- In3AlPAs3 (P3m1): CHGNet 0.3.0 (machine-learned potential) volume 27.0 Å³ per atom
- ReRu (No. 221): PBE volume 14.7 Å³ per atom